Compound & Case & Functional & Remark & Log10 of the forward rate constant in s⁻¹ (200 °C) & Log10 of the forward rate constant in s⁻¹ (300 °C) & Log10 of the forward rate constant in s⁻¹ (400 °C) & Log10 of the backward rate constant in s⁻¹ (300 °C, per site at unit coverages) & Log10 of the reaction probability per collision from the gas (300 °C, if the layer doesn't block it) \\
\hline
the reaction H2* → 2 H* on Ru(0001) precovered with 1.3 dmbd per nm² & 1.59 nm² cell, dmbd: 2,3-dimethylbutadiene & harmonic transition-state theory on optB88-vdW//rev-vdW-DF2 & the same calculation in rev-vdW-DF2 missed its lab check on clean surfaces' barriers & 12.7 & 12.8 & 12.9 & 8.7 & 0.0 \\